First-principles data

[r2SCAN meta-GGA] ordered In0.5Ga1.5NAs [R3m], P-for-N substitution (P_N) (next to 3 Ga and 1 In), 1 in 8 (remark: doubtful): substitution energy = -1.27 eV
[OFR2] MgLa3Al2 [P-3m1], Zr substituting for La (next to 4 Al and 4 Mg), 1 in 18 (remark: doubtful: it includes the strain energy of another functional's geometry): substitution energy = 0.44 eV
[PBEsol+D3] ordered Sn0.5Si0.5O2 [Cmmm], Al-for-Si substitution (Al_Si), 1 in 4 (remark: doubtful: it includes the strain energy of another functional's geometry): substitution energy = 0.56 eV
[HSE06 hybrid DFT] ordered Cs0.5Rb0.5NaS [P4mm], Li-for-Na substitution (Li_Na), 1 in 8: substitution energy = -0.20 eV
[vdW-DF-cx] In2CuMnS4 [I-42m], Re-for-Mn substitution (Re_Mn), 1 in 4 (remark: doubtful: it includes the strain energy of another functional's geometry): substitution energy = 2.84 eV
[r2SCAN meta-GGA] ordered Ga0.4Al0.6 [R-3m], Sn-for-Al substitution (Sn_Al) (next to 6 Al and 6 Ga), 1 in 21: substitution energy = 0.84 eV
[WC] barium bismuth oxide [R3], P-for-Bi substitution (P_Bi) (site 2 of 2), 1 in 8 (remark: doubtful: it includes the strain energy of another functional's geometry): substitution energy = -3.02 eV
[BEEF-vdW] ordered Ga0.25Al0.75As0.75Sb0.25 [Amm2], Be-for-Al substitution (Be_Al) (next to 2 As and 2 Sb), 1 in 12 (remark: doubtful: it includes the strain energy of another functional's geometry): substitution energy = 0.82 eV
[HSE06 hybrid DFT] In3Ga3AlAs7 [Cm], Zn-for-Ga substitution (Zn_Ga) (site 2 of 3), 1 in 9 (remark: doubtful: it includes the strain energy of another functional's geometry): substitution energy = 1.00 eV
[PET-OMat-S (machine-learned potential)] Mg3RhAg2 [P4/mmm], In-for-Mg substitution (In_Mg) (13-fold site), 1 in 12: substitution energy = 0.10 eV
[vdW-DF3-opt1] bismuth oxyselenide [I4/mmm], In-for-Bi substitution (In_Bi), 1 in 10: substitution energy = -0.01 eV
[HSE06 hybrid DFT] beta-Sr2SiO4 [P21/c], Hf substituting for Sr (8-fold site), 1 in 8 (remark: doubtful: it includes the strain energy of another functional's geometry): substitution energy = 4.48 eV
[SOGGA] Sn2GeTe4 [P-1], Sb substituting for Sn, 1 in 10 (remark: doubtful: it includes the strain energy of another functional's geometry): substitution energy = 0.35 eV
[HSE06 hybrid DFT] rock-salt PbTe [Fm-3m], V substituting for Pb, 1 in 16 (remark: doubtful: it includes the strain energy of another functional's geometry): substitution energy = -0.37 eV
[MACE-MPA-0 (machine-learned potential)] CuAlSTe [Cc], Se-for-Te substitution (Se_Te), 1 in 10: substitution energy = -0.53 eV
[SOGGA] Ti2PdZn [F-43m], Ga-for-Zn substitution (Ga_Zn), 1 in 8 (remark: doubtful: it includes the strain energy of another functional's geometry): substitution energy = -0.62 eV